First-principles data

formula  symmetry  case  functional  remark  trap level E_t − E_v (−2/−1) [eV]  trap depth E_c − E_t (−2/−1) [eV]
wurtzite GaN  P63mc  Be on Ga's site next to Ca on Ga's site, net spin 1 μB at charge -1 and 0 μB at charge -2  DD-r2SCAN  the pair isn't bound at some charges  1.70  1.99